Computed values

According to HSE06 (partly with r²SCAN force constants) + T-matrix and Boltzmann transport, interstitial Al in β-Ga2O3 (C2/m) (charge +3, no free-carrier scattering, 1e20 defects/cm³, axes b < c < a) (remark: the same calculation in r2SCAN missed its lab check on dopants that give free carriers; the defect's scattering is probably a little low) has a lattice thermal conductivity at 300 K (along a) of 8.82 W/(m K), a lattice thermal conductivity at 300 K (along b) of 12.7 W/(m K) and a lattice thermal conductivity at 300 K (perpendicular to a and b) of 11.8 W/(m K).
According to r²SCAN+rVV10//rev-vdW-DF2, the surface reaction Ta(CH3O)4(a) → Ta(CH3O)3(a) + CH3O(a) on Al-terminated Al3Ta(110) with O preadsorbed at 10.8 atoms nm⁻² (1.4 nm² cell) (remark: the same calculation in rev-vdW-DF2 missed its lab check on clean surfaces' barriers; the layer has a lower arrangement that the search missed; the barrier may be too high, as the path starts above the reactants' lowest state; the saddle has no imaginary mode on a rigid slab; the surface itself rearranges; counts from the reactant's rearranged layer; the barrier may be too low, as DFT didn't follow the whole path) has an energy of the transition state less that on the clean surface, both relative to the gas of -0.28 eV.